DFT results

r2SCAN+rVV10 predicts that WMo3S2Te6 [No. 44] (+1% equibiaxial strain in (010)) has a computed smallest valence-to-conduction band gap at the same k-point of 0.543 eV.
AM05 predicts that Sn4Zn2S3Se3 [No. 12] has a density of electronic states g(E) within roughly 0.4 eV on either side of the Fermi level of 0.102 states/eV per atom.